Calculated properties

We ran DFT-LDA on BeHg3S4 (space group P-43m) (at 0.5 GPa) and found that its me* is 0.08 m_0.
When Na2AlGaSSe3 (space group P1) is calculated with AM05, the me* is 0.25 m_0.